Computed values

r²SCAN+U gives BaFe2Si2O8 (space group P-3) a net moment of 0.0 μB per atom.
DFT-PBE gives Ca$_{5}$Sb$_{3}$ (space group P6$_{3}$/mcm, No. 193) a net moment of 0.1 μB per atom.
DFT-r2SCAN predicts that SrP$_{2}$N$_{4}$ (space group C2, No. 5) has a net moment of 0.0 μB per atom.
r²SCAN+U predicts that Co3O3(PO4) (space group R3m) has a net moment of 0.0 μB per atom.